{"formula": "gas-phase dissociative ionization e⁻ + Hf(iPr)(OMe)3 → Hf(OMe)3⁺ + iPr + 2 e⁻", "xc": "B2GP-PLYP-D3(BJ)//ωB97X-D3(BJ)", "remark": "not checked against measurements", "thermochemical threshold E_th(0 K) [eV]": 8.87}